According to DFT (r2SCAN), tetragonal BaLaIr4Ge4 (space group P4/mmm) has a mean interband ε2 from 800 to 2500 nm of 17.

At the DFT (r2SCAN) level, orthorhombic Sc3TiP4 (space group Cmmm) shows an interband ε2 (3 eV) of 12 and an interband ε2 (5 eV) of 8.9.